Calculated properties

GGA-PBE gives cubic tin nitride [No. 220] an enthalpy of formation of 0.35 eV atom⁻¹.
GGA-PBEsol predicts that W3Mo2N5 [Amm2] has an enthalpy of formation of -0.41 eV atom⁻¹.
r²SCAN gives orthorhombic P2TeO8 [No. 58] (input structure in space group P21/c) (remark: doubtful: it includes the strain energy of another functional's geometry) an enthalpy of formation of -1.69 eV atom⁻¹.
rSCAN predicts that hexagonal ZrLu2N2S2 [No. 187] (remark: doubtful: it includes the strain energy of another functional's geometry) has an enthalpy of formation of -1.76 eV atom⁻¹.
PET-OMAD-S (machine-learned potential) gives tetragonal GaCu2BS4 [No. 82] an enthalpy of formation of -0.51 eV atom⁻¹.
r²SCAN gives monoclinic NiCo2HfSi4 [No. 6] an enthalpy of formation of -0.36 eV atom⁻¹.
MS2 predicts that monoclinic PdPtSi2 [No. 11] (remark: doubtful: it includes the strain energy of another functional's geometry) has an enthalpy of formation of -0.51 eV atom⁻¹.
GGA-PBE predicts that orthorhombic ZnSnPBi [No. 25] has an enthalpy of formation of 0.01 eV atom⁻¹.
GGA-PBEsol gives tetragonal InScN2 [No. 123] an enthalpy of formation of -0.90 eV atom⁻¹.
PET-MAD-S 1.6 (machine-learned potential) predicts that tetragonal AgLi4F5 [No. 139] has an enthalpy of formation of -2.65 eV atom⁻¹.
r²SCAN+rVV10 predicts that trigonal AlCo2 [No. 164] (remark: doubtful: it includes the strain energy of another functional's geometry) has an enthalpy of formation of -0.34 eV atom⁻¹.
GGA-PBEsol predicts that α-quartz SiO2 [P3221] has an enthalpy of formation of -2.86 eV atom⁻¹. As measured, SiO2 (P3221) has a formation enthalpy of -910.94 kJ/mol (alpha, 298 K).
GGA-PBE gives rhombohedral Zn2Pb2SeTe3 [No. 160] an enthalpy of formation of -0.36 eV atom⁻¹.
LDA gives cubic NbCeBaNaO6 [No. 216] (remark: doubtful: it includes the strain energy of another functional's geometry) an enthalpy of formation of -3.16 eV atom⁻¹.
LDA gives monoclinic AgH4YO4 [No. 10] (remark: doubtful: it includes the strain energy of another functional's geometry) an enthalpy of formation of -1.68 eV atom⁻¹.
SevenNet-l3i5 (machine-learned potential) predicts that monoclinic Ga2Sc5N7 [No. 12] has an enthalpy of formation of -1.40 eV atom⁻¹.
GGA-PBE predicts that Si3GeTa2 [F222] has an enthalpy of formation of 0.21 eV atom⁻¹.
GGA-PBE predicts that W2Se3Te [Imm2] (remark: doubtful: it includes the strain energy of another functional's geometry) has an enthalpy of formation of -0.37 eV atom⁻¹.
SevenNet-l3i5 (machine-learned potential) predicts that monoclinic SnSiO3 [No. 13] has an enthalpy of formation of -2.11 eV atom⁻¹.
GGA-PBEsol gives Li7Mn4RhO12 [C2] an enthalpy of formation of -1.87 eV atom⁻¹.
rSCAN gives SrCl2 [Pnnm] (remark: doubtful: it includes the strain energy of another functional's geometry) an enthalpy of formation of -2.77 eV atom⁻¹. In the lab, SrCl2 (Fm-3m) shows a formation enthalpy of -828.4 kJ/mol, or -2.862 eV/atom (298 K).
r²SCAN gives ZrTa [P-3m1] an enthalpy of formation of 0.28 eV atom⁻¹.
PET-MAD-S 1.6 (machine-learned potential) gives CuSe [P63/mmc] (started as NiAs type) (remark: doubtful: it includes the strain energy of another functional's geometry) an enthalpy of formation of -0.08 eV atom⁻¹. Experiment gives CuSe (α, P63/mmc) a formation enthalpy of -39.5 kJ/mol (298.15 K, direct synthesis calorimetry).
rev-vdW-DF2 gives SnSi2O6 [C2] (remark: doubtful: it includes the strain energy of another functional's geometry) an enthalpy of formation of -2.42 eV atom⁻¹.